When a dilute Sn solute in MnHfSb2 (P-3m1, no. 164) is calculated with r2SCAN (remark: it replaces Sb), the solution energy at the solubility limit is 0.33 eV, the volume change of the host lattice is -1.4 Å³ per solute atom and the solute magnetic moment is -0.1 μ_B.
We ran r²SCAN with HSE06 band edges on a hydrogen interstitial (H_i) in VCa2O4Cl (Pbcm, no. 57) (in the growth that favours it most) and found that its ΔHf (EF = E_VBM + Eg/2) is 0.84 eV.